crystal; symmetry; functional; reflectance (450 nm) [%]; reflectance (550 nm) [%]; reflectance (633 nm) [%]; reflectance (650 nm) [%]
Hf8C4N3; C2/m, no. 12; r²SCAN; 36; 46; 49; 49
Mg4PtZn2; R-3m, no. 166; r²SCAN; 72; 74; 73; 72
Nb2Co2Au; P4/mbm, no. 127; r²SCAN; 57; 55; 53; 53
Rh2PdSn; I4/mmm; r²SCAN; 52; 61; 65; 65